Compound & Case & Functional & Remark & Minimum Ru–Ru bond length [Å] & Upper end of the Ru–Ru bond-length range [Å] & Surface–adsorbate Ru–O bond length [Å] & Surface–adsorbate Ru–C bond length [Å] \\
\hline
O(2×2)/Ru(0001) surface with hcp-site O at 1/4 ML coverage & surface Ru atom (bonded to 9 Ru, and to O and C of the adsorbate; 1.2 Å below the adsorbate-free surface's top heavy atom; one of 2 alike) beside the adsorbed product of the step Ru(dmbd)(CO)3 → C9H9O3Ru* + H* (Ru(dmbd)(CO)3 dissociates at a C-H bond of one of the diene's methyls; dmbd = 2,3-dimethylbutadiene), θ = 0.99 nm⁻² & r2SCAN+rVV10 & the product may have lower forms & 2.56 & 2.75 & 2.15 & 2.19 \\